DFT results

crystal, symmetry, system, theory, remark, result, experiment
Cd₂TiSnO₆, P2₁/c, -, HSEsol, -, formation energy from the elements -2.0 eV atom⁻¹, -
KGeNbO5, Pna21, -, r²SCAN, -, theoretical density 3.79 g/cm^3; energy relative to competing phases 1 meV atom⁻¹; cohesive energy (E_coh) 5.59 eV atom⁻¹, -
MnGaV₂O₈, P1̄, -, r2SCAN+U, -, maximum magnetic moment on an individual atom 3.27 μB; J_s 0.00 T; energetic preference for ferromagnetism over the lowest-lying alternative ordering -5 meV per magnetic atom, -
Rb₂In₆As₄Se, Fmm2, -, HSE06, -, theoretical bandgap 1.0 eV, -
BaSrTiSnO6, F-43m, (311) surface, r²SCAN, -, surface formation energy 1.4 J/m², -
Ba₃Be₄Si₄B₄O₂₁, P2₁, -, G0W0 with spin-orbit coupling, -, theoretical bandgap 9.3 eV, -
boron monosulfide, P2/m, -, r²SCAN, -, formation energy from the elements -0.4 eV atom⁻¹, -
LuBiO3, R-3, -, HSE06, -, atomic volume 15 Å3/atom, -
MgSn₂S₄, Fd3̄m, -, r²SCAN, -, "polarization contrast in reflectance at 633 nm 0 points; imaginary part of the interband dielectric function averaged over 800–2500 nm 0.0; volume-normalized absorption cross-section of a small spherical particle in water, averaged over λ = 700–1350 nm 14.2 μm² per μm³; volume-normalized absorption cross-section of a small spherical particle in water, averaged over λ = 400–700 nm 4.5 μm² per μm³", -
La4As3, I4/mmm, -, isotropic Eliashberg theory in r2SCAN, -, r2SCAN superconducting transition temperature from isotropic Eliashberg theory 0.8 K, "La4As3 (anti-Th3P4 type, I-43d): superconducting temperature 0.65 K"
Ag4Cl, Cmcm, -, rev-vdW-DF2, -, formation energy from the elements -0.2 eV atom⁻¹, -
KSrGeNbO₆, F4̄3m, temperature: 300, r²SCAN, -, lattice contribution to the c-axis thermal conductivity at 300 K from Boltzmann transport theory at the r2SCAN level 8.94 W/(m·K), -
Ti₆Sn₇O₂₆, C2/c, -, "HSE06, on the structure from r2SCAN, of the electrons alone, at long wavelengths", -, HSE06 birefringence 0.018; HSE06 refractive index 2.148, -
CdSbAs (211), I2₁2₁2₁, -, r2SCAN+rVV10, -, surface formation energy 0.6 J/m², -
NaGaGeAs₂, R3m, -, r2SCAN+rVV10, -, theoretical density 4.59 g/cm^3; energy relative to competing phases -4 meV atom⁻¹; cohesive energy (E_coh) 3.27 eV atom⁻¹, -
ordered Ga₀.₂Al₀.₈N, R3m, "temperature: 300, grain: 20, mass of: Ga, mass: 27.0", "Boltzmann equation in PET-MAD, on a structure that the potential relaxed and DFT didn't, with Ga's mass set to 27", -, "average lattice thermal conductivity at 300 K from the Boltzmann transport equation (machine-learned potential, mass of one element changed) 225.20 W/(m·K); phonon thermal conductivity κ_ph in the best heat-conducting direction at 300 K with the mass of one atomic species altered (Boltzmann transport, machine learning interatomic potential) 241.52 W/(m·K); phonon thermal conductivity κ_ph in the lowest-κ direction at 300 K, from the Boltzmann equation with an ML potential and a modified mass for one element 192.56 W/(m·K); lattice thermal conductivity anisotropy ratio κ_max/κ_min at 300 K (BTE, machine-learned potential, one element's mass changed) 1.25; average κ_L at 300 K without isotope scattering (MLIP, BTE, one element's mass altered) 229.03 W/(m·K); phonon ⟨Γ/ω⟩ at 300 K (MLIP, BTE, modified mass for one element) 0.19 %", -
TlGeTe2, I4/mcm, (111) surface, r2SCAN+rVV10, -, workfunction 4.2 eV, -
Fe₄GeSe₆, P4̄m2, -, r²SCAN, -, formation energy from the elements -0.4 eV atom⁻¹, -
Bi₃S₄Cl, R3m, -, "an optimally tuned hybrid (PBE-based, with a spin-orbit correction)", -, min. direct gap minus E_g (optimally tuned hybrid DFT) 0.06 eV, -
InSnTaO₆, P312, -, r²SCAN, -, magnetic moment per atom 0.0 Bohr magnetons per atom, -
BONH₂ (010), P2₁/m, -, r2SCAN+rVV10, -, surface formation energy 0.1 J/m², -
LiTa₂AsTe₂, P6₃/mmc, -, r²SCAN, -, atomic volume 21 Å3/atom, -
CuAl3O2N2, P-3m1, -, r2SCAN+rVV10, -, theoretical density 4.71 g/cm^3; energy relative to competing phases 174 meV atom⁻¹; cohesive energy (E_coh) 5.76 eV atom⁻¹, -
SrGeSi₄, P3̄m1, -, r²SCAN, -, theoretical density 3.38 g/cm^3; energy relative to competing phases 42 meV atom⁻¹; cohesive energy (E_coh) 4.26 eV atom⁻¹; N(E_F) 0.05 per eV per atom, -
PtTl₂, I4/mcm, -, "HSE06, intrinsic part, bands filled at 300 K", -, spin Hall conductivity (HSE06) 900 ħ/e S/cm; SHC for spin along the spin-current direction (HSE06) 335 ħ/e S/cm, -
Li₂Ge₂Te₃, R3̄m, -, r2SCANh, -, formation energy from the elements -0.5 eV atom⁻¹, -
Zn2SeS, P-4m2, -, DD-r2SCANH with spin-orbit coupling, -, theoretical bandgap 3.1 eV, -
PaOs₃B (101̄0), P6̄m2, -, r2SCAN+rVV10, -, surface formation energy 2.5 J/m², -
Sc₃Pd, Cmcm, -, r²SCAN, the magnetic order is undecided, maximum magnetic moment on an individual atom 0.30 μB; J_s 0.21 T; magnitude of the spin polarisation P at the Fermi energy 32 %; energetic preference for ferromagnetism over the lowest-lying alternative ordering 3.7 meV per magnetic atom, -
NaN, Pnma, -, r²SCAN, -, magnetic moment per atom 0.0 Bohr magnetons per atom, -
Li₄YMgP₃, R3m, -, HSE06, -, electron Fermi-surface complexity factor calculated with the HSE06 hybrid functional 4.6; minimum eigenvalue of the electron effective mass tensor at the HSE06 level 0.40 m₀; HSE06 electron effective mass along the heaviest direction 0.70 m₀; HSE06 minimum direct CB1–CB2 splitting near the CBM 0.95 eV; assured Fermi surface complexity factor for electrons from HSE06 4.6; assured DOS mass m_d* for electrons from HSE06 1.28 m₀, -
Li2V3Se4, P-3m1, -, r²SCAN, -, maximum magnetic moment on an individual atom 2.46 μB; J_s 0.00 T; energetic preference for ferromagnetism over the lowest-lying alternative ordering -157 meV per magnetic atom, -